First-principles data

Calculations on the point defect Be$_{Si}$ in diamond cubic Si (Fd$\bar{3}$m) (charge -1, spin 1/2, about C3v symmetry, nucleus: Si with 1 Be at 2.20 Å and 3 Si at 2.35 to 2.37 Å, 3.65 Å from the atom with the most spin, mean of 3 alike) with HSE06 (remark: probably depends on the cell's size; the isotropic part lacks core polarization) yield a weakest principal silicon-29 hyperfine coupling of -2.46 MHz, an intermediate-magnitude principal value of the ²⁹Si hyperfine tensor of -2.77 MHz and a silicon-29 hyperfine interaction along the principal axis of strongest coupling of -12.5 MHz.